Calculations on La3S4 [Cmmm] with r2SCAN yield a density ρ of 4.423 g/cm3, a mean nearest-neighbour distance of 2.892 angstrom, an a-axis lattice constant of 8.326 angstrom, a b-axis lattice constant of 11.65 angstrom, a c-axis lattice parameter of 4.218 angstrom and a mean bond length between the La site and its 6 nearest neighbours of 2.925 angstrom. When La3S4 (I-43d) is measured, the density is 5.34 g/cm³ (pycnometry).
Calculations on NaLiSnF6 [P312] with r2SCAN yield an E_form of -3.0 eV/atom.
Calculations on Nb6GaPb [Pm-3] with SevenNet-0 (machine-learned potential) yield a lowest zone-center optical phonon frequency (negative if imaginary) of 92.27 1/cm.
With MACE-MPA-0 (machine-learned potential), we obtain for Nb2AgCo3 intermetallic [#166] (remark: without LO-TO splitting) a highest optical phonon frequency at Γ of 315 1/cm.
Calculations on LiScTaCoCu2Al3 [Pm] with PBEsol yield a lowest zone-center optical phonon frequency (negative if imaginary) of 111.1 1/cm.
Calculations on Cr2B3 [Cmcm] with HSE06 yield a calculated electronic band gap of 0.0 eV.
Calculations on Cu4CoAl5 intermetallic [#123] with r2SCAN (remark: doubtful: it includes the strain energy of another functional's geometry) yield an E_form of -0.3 eV/atom.
Calculations on Pd7Cu intermetallic [#225] with PBEsol+SOC yield a density of states within about 0.2 eV of the Fermi energy of 1.603 states/eV per atom.
With WC, we obtain for Mg5Zn [Amm2] (remark: doubtful: it includes the strain energy of another functional's geometry) an E_form of 0.0 eV/atom.
Calculations on VYSrBaO6 [#82] with LAK (remark: doubtful) yield a m_e* of 1.16 m₀.
With r2SCAN, we obtain for Al2PSb [#122] an average volume per atom of 25 Å3/atom.
With HSE06, we obtain for Ag2SrSeTe [#156] (+1.5% (10-10) biaxial strain) a c-axis lattice parameter of 7.600 angstrom, a density ρ of 6.099 g/cm3, a mean nearest-neighbour distance of 2.882 angstrom, a minimum first-shell distance around Te of 2.861 angstrom, a longest Te–X distance (X = first-shell neighbor) of 2.872 angstrom and a (10-10) out-of-plane strain of -1.259 %.
With PBEsol, we obtain for Na2HF [#123] a median of the optical transition energies of 7.206 eV.
Calculations on HgK2GeSe4 [#121] with HSE06 yield a calculated direct band gap of 2.647 eV, an isotropic shear modulus μ (Hill approximation) of 10.53 GPa, an E_Hill of 27.09 GPa, an elastic modulus C11 of 34.56 GPa, an elastic modulus C12 of 12.76 GPa and an elastic modulus C13 of 7.61 GPa.
Calculations on CaIrAl4Si2 [P4/mmm] (+1.2% shear strain between [100] and [001]) with HSE06 yield a calculated electronic band gap of 0.0 eV.
Calculations on the barium iron copper oxide Ba3Fe2CuO8 [#47] with PBEsol yield a density of states within about 0.4 eV of the Fermi energy of 0.274 states/eV per atom, a DOS spin polarization near E_F of -31.03 % and a max. atomic spin moment m_s of 2.923 μB.